Formula, Space group, System, Theory, Result
monoclinic WO₃, "P2₁/c, #14", substitutional bismuth on the tungsten site (BiW), r²SCAN, QTAIM charge of the Bi atom with the defect in the +3 charge state 2.51 e; QTAIM charge of the Bi atom with the defect in the -1 charge state 2.74 e; QTAIM charge of the Bi atom with the defect in the -3 charge state 2.16 e
cubic ordered In₀.₂₅Al₀.₇₅As, "P4̄3m, #215", "substitutional bismuth on the arsenic site (BiAs), an ordered alloy", r²SCAN, QTAIM charge of the Bi atom with the defect in the +1 charge state -1.19 e; QTAIM charge of the Bi atom with the defect in the 0 charge state -1.44 e